Calculated properties

Rb2AgTaS4 (Fddd, no. 70); r²SCAN+rVV10; E_form -1.21 eV per atom
Hg2SnSe4 (I-4, no. 82); r²SCAN+rVV10 and r²SCAN; elastic stiffness C11 49.8 GPa; elastic stiffness C12 34.1 GPa; elastic stiffness C13 27.2 GPa; elastic stiffness C33 43.7 GPa; elastic stiffness C44 20.2 GPa; elastic stiffness C66 28.2 GPa
Cd2SeS (P3m1, no. 156), conduction-band electrons; HSE06+SOC; thermoelectric power at 900 K and a carrier density of 1e+18 cm⁻³ -394 uV/K; thermoelectric power at 900 K and a carrier density of 1e+19 cm⁻³ -206 uV/K; thermoelectric power at 900 K and a carrier density of 1e+20 cm⁻³ -72 uV/K
Rb2ZrF6 (rubidium hexafluorozirconate) (P-3m1, no. 164), mobile holes (h⁺); r²SCAN+SOC (remark: The holes are so heavy that they may hop rather than move in bands, which the calculation assumes); thermoelectric power at 600 K and a carrier density of 1e+18 cm⁻³ 916 uV/K; thermoelectric power at 600 K and a carrier density of 1e+19 cm⁻³ 718 uV/K; thermoelectric power at 600 K and a carrier density of 1e+20 cm⁻³ 520 uV/K; thermoelectric power at 600 K and a carrier density of 1e+21 cm⁻³ 321 uV/K
CaAu2SnSe4 (I222); HSE06; high-frequency dielectric constant ε∞ 6.75; index of refraction 2.60; double refraction 0.399; optical reflectivity at photon energies below Eg 0.197; high-frequency polarizability α∞ 34.0 Å³ per formula unit
Ca3Ge2As4 (P21/c), holes; HSE06; maximum PF/τ at room temperature with a Seebeck coefficient of at least 100 μV/K in magnitude 3.0 ×10¹⁰ W/(m K² s); maximum PF/τ at 600 K with a Seebeck coefficient of at least 100 μV/K in magnitude 7.6 ×10¹⁰ W/(m K² s)
Cu2CdSiSe2S2 (C2, no. 5), mobile holes (h⁺); HSE06+SOC; thermoelectric power at 600 K and a carrier density of 1e+18 cm⁻³ 655 uV/K; thermoelectric power at 600 K and a carrier density of 1e+19 cm⁻³ 458 uV/K; thermoelectric power at 600 K and a carrier density of 1e+20 cm⁻³ 276 uV/K; thermoelectric power at 600 K and a carrier density of 1e+21 cm⁻³ 144 uV/K
Ba2CuSi2O7 (P-42_1m, no. 113), at 300 kelvin; r2SCAN; lattice thermal conductivity along the a axis within a single 100 nm grain 1.6 W/m-K; lattice thermal conductivity along the b axis within a single 100 nm grain 1.6 W/m-K; intragrain lattice thermal conductivity along c for a grain size of 100 nm 1.0 W/m-K